DFT results

| formula | symmetry | method | result |
|---|---|---|---|
| Zn5S3Se2 | I-4m2 | AM05 | computed band gap 1.70 eV |
| rhombohedral LaGaO3 | R-3c | PET-OMAD-S (machine-learned potential) | lowest optical phonon at the zone centre (negative if imaginary) 92.82 cm⁻¹ |